tungstenite (WS₂) (space group P6₃/mmc, #194), substitutional oxygen impurity at the sulfur site; DD-RSH-CAM; closest oxygen–tungsten distance, charge state 0 2.06 Å; O off-site displacement, q = 0 0.48 Å
2H-WSe₂ (space group P6₃/mmc, #194), oxygen interstitial; DD-RSH-CAM; closest oxygen–tungsten distance, charge state 0 1.97 Å